Computed values

zinc-blende BP in F-43m by r2SCAN+rVV10 -> formation energy -0.5 eV/atom [measured: formation enthalpy = -27.6 kcal/mol (cubic, 298 K)]
Zr2PTe in R3m by r²SCAN -> volume 22 Å³/atom
InHf4N3 (0001) surface in P6_3/mmc by RPBE (remark: on the Hf side of (0001), with the saddle 1.40 eV below the gas) -> barrier to splitting gaseous CO in RPBE 0.00 eV
Hf3Ni4Ge4 in Immm by r²SCAN -> bulk modulus 173 GPa